First-principles data

Compound & Symmetry & Functional & Average volume per atom [Å^3/atom] \\
\hline
Sr2BaBN3 & P4/mmm & PBEsol & 18.6 \\